DFT results

We ran HSE06 on K₂Na₄I₅Cl (C2/m) (shear strain of +2.4% between the [010] and [001] directions) and found that its mean distance to the nearest neighbour is 3.155 Å, its shortest distance from K to its first shell of neighbours is 3.089 Å and its longest distance from K to its first shell of neighbours is 3.488 Å.
We ran HSE06 on Zn₃Hg₃S₄Se₂ (P3m1) (ε = +1.5% along [112̄0], all other strain components zero) and found that its mean distance to the nearest neighbour is 2.466 Å, its shortest distance from Zn to its first shell of neighbours is 2.344 Å and its longest distance from Zn to its first shell of neighbours is 2.498 Å.
When FeC6Ge2N6 (P-3) is calculated with r2SCAN+rVV10, the mean distance to the nearest neighbour is 1.323 Å, the shortest distance from Fe to its first shell of neighbours is 1.869 Å and the longest distance from Fe to its first shell of neighbours is 1.869 Å.
We ran r²SCAN on Cd₂As₃I (C2/c) (+2% equibiaxial strain in (010), other strain components zero) and found that its mean distance to the nearest neighbour is 2.631 Å, its shortest distance from Cd to its first shell of neighbours is 2.707 Å and its longest distance from Cd to its first shell of neighbours is 3.030 Å.
We ran r²SCAN on Zr4N2O5 (I4cm) (+2% biaxial strain in the (110) plane, other dimensions held) and found that its mean distance to the nearest neighbour is 2.179 Å, its shortest distance from O to its first shell of neighbours is 2.159 Å and its longest distance from O to its first shell of neighbours is 2.341 Å.
When BaSrCd4O6 (C2/m) (on the lattice of BaSrCa4O6) is calculated with PBEsol, the mean distance to the nearest neighbour is 2.423 Å and the mean distance from the Cd site to its 6 nearest neighbours is 2.431 Å.
We ran HSE06+D3 on C4H12Br4FeAs (F-43m) (+3% shear strain between [001] and [110]) and found that its mean distance to the nearest neighbour is 1.411 Å, its shortest distance from Br to its first shell of neighbours is 2.342 Å and its longest distance from Br to its first shell of neighbours is 2.347 Å.
When Pt₃CaSi₂ (P6/mmm) (cell parameters taken from CaNi₃Si₂) is calculated with r²SCAN, the mean distance to the nearest neighbour is 2.439 Å and the mean distance from the Pt site to its 8 nearest neighbours is 2.459 Å.
We ran HSE06 on CsBrF₂ (P6₃/mmc) (cell parameters taken from CsIF₂) and found that its mean distance to the nearest neighbour is 2.255 Å and its mean distance from the Br site to its 2 nearest neighbours is 1.968 Å.
We ran PBEsol on La3CdO4 (R-3m) (on the lattice of Cm3CdO4) and found that its mean distance to the nearest neighbour is 2.451 Å and its mean distance from the La site to its 6 nearest neighbours is 2.451 Å.
When Pb₄MgSSe₄ (I4/m) (+1% equibiaxial strain in (001), other strain components zero) is calculated with HSE06, the mean distance to the nearest neighbour is 2.842 Å, the shortest distance from S to its first shell of neighbours is 2.925 Å and the longest distance from S to its first shell of neighbours is 3.045 Å.
When SrB₂MnO₆ (R3̄) (120° spiral spin structure) is calculated with PBEsol, the mean distance to the nearest neighbour is 1.546 Å.